Simulation summary

According to mBJ, Al3 In1 N10 Sc6 [Amm2] has a hole effective mass (harmonic mean over directions) of 0.544 m_e.
According to PET-OMat-S (machine-learned potential), the (010) surface of In2 Mg1 [C2/m] (10.8 Å thin film) has a γ$_{surf}$ of 0.47 J m-2.